DFT results

orthorhombic MgInI3 in Cmcm
functional: r²SCAN+rVV10
total magnetic moment per atom: 0.00 μB per atom

tetragonal Mn5Ga3(111) surface in P4/mmm
functional: r²SCAN
surface energy: 1.47 J/m²

monoclinic Y2C2S in C2/c
functional: r²SCAN
total magnetic moment per atom: 0.00 μB per atom

β-NaFeO2-type LiInSe2
functional: r²SCAN+rVV10
average volume per atom: 25.9 Å³ per atom

orthorhombic Hf3CuN(001) surface in Cmcm
functional: r²SCAN
surface energy: 2.30 J/m²

monoclinic C6O3N6 in P21
functional: r²SCAN+rVV10
average volume per atom: 12.5 Å³ per atom

monoclinic Sc7Mg5 in Cm
functional: r²SCAN
modulus of rigidity: 26 GPa
tensile modulus: 66 GPa

monoclinic Mg7Au2In in C2/m
functional: r²SCAN
average volume per atom: 20.1 Å³ per atom

triclinic SrBi5O9 in P1
functional: r²SCAN+rVV10
average volume per atom: 17.0 Å³ per atom

orthorhombic Y4C5(110) surface in Pbam
functional: learned potential, on a structure that it relaxed and DFT didn't
O adsorption energy from a machine-learned potential (geometry optimized with that potential, not DFT): -3.44 eV

trigonal Na3InCl6
functional: HSE
theoretical smallest valence-to-conduction band separation at the same k-point: 5.40 eV
bandgap calculated with spin–orbit coupling (SOC): 5.35 eV
mass density: 2.51 g cm⁻³
energy above the lowest-energy combination of other phases: -17 meV/atom

tetragonal Nb4Sn3 in I4/mmm
functional: r²SCAN
formation energy per atom: -0.15 eV per atom

triclinic Hf3Ni7(101) surface in P-1, spin polarization neglected
functional: r²SCAN
surface energy: 2.40 J/m²

hexagonal SrPd5(0001) surface in P6/mmm
functional: DFT-LDA
surface energy: 1.76 J/m²

hexagonal YAgO2 in P63/mmc
functional: derived from HSE06, and from the study of doping limits (r²SCAN, against HSE06's band edges)
energy difference between the n-type and p-type doping limits: 2.15 eV

Sc5O6 in C2/m, (131) surface
functional: RPBE
DFT-RPBE adsorption energy E_ads of H: -0.65 eV

Hf2Ge in I4/mcm
functional: r²SCAN
equilibrium crystal shape (ECS) elongation: 1
ECS flatness: 1.06
⟨γ⟩_Wulff: 2.115 J/m²
5 nm particle formation energy: -0.412 eV per atom
sphericity of the Wulff shape: 0.96

tetragonal HfIn(100) surface in P4/mmm
functional: r²SCAN+rVV10
surface energy: 1.79 J/m²

cubic Ba4Bi3(100) surface in I-43d
functional: r²SCAN
valence band maximum below the vacuum level: 2.54 eV

Ba2F5 in Ibam
functional: HSE
theoretical band-gap energy: 0.00 eV

hexagonal HfP in P-6m2
functional: r²SCAN+rVV10
bulk modulus B0: 148 GPa

tetragonal KMgP(001) surface in P4/nmm
functional: HSE06, as a correction to r²SCAN+rVV10
IP_HSE06: 2.20 eV
electron affinity (EA) from the HSE06 hybrid functional: -0.69 eV

TaB in Cmcm, (130) surface
functional: r²SCAN
workfunction: 4.68 eV
measured: TaB (Cmcm): work function = 2.89 eV

rhombohedral ordered Cd0.5Zn0.5O in R-3m
functional: r²SCAN
average volume per atom: 11.3 Å³ per atom

zinc-blende CdSe, H at an interstitial site
functional: the study of a defect (r²SCAN, against HSE06's band edges)
energy of formation of the defect with the Fermi energy at the gap centre, in the growth limit that favours it: 1.38 eV

orthorhombic Ba2Nb2TeO10 in Pbca
functional: r²SCAN+rVV10
mass density: 5.58 g cm⁻³
energy above the lowest-energy combination of other phases: -35 meV/atom
cohesive energy per atom: 6.00 eV per atom

InGaTe in P21/m, (102) surface
functional: r²SCAN
surface energy: 0.23 J/m²

rhombohedral Ti5Al2C2N in R-3m
functional: r²SCAN
total magnetic moment per atom: 0.00 μB per atom

cubic La3HgBr3 in Pm-3m
functional: r²SCAN+rVV10
modulus of rigidity: 25 GPa
tensile modulus: 63 GPa

trigonal La7CrTi8Sb8O48 in P312
functional: r²SCANh
remark: the magnetic order is undecided
total magnetic moment per atom: 0.04 μB per atom

monoclinic Ag2SnTe2S(110) surface in Cc
functional: r²SCAN
surface energy: 0.21 J/m²

orthorhombic TbGeBi(021) surface in Cmcm
functional: r²SCAN+rVV10
surface energy: 0.75 J/m²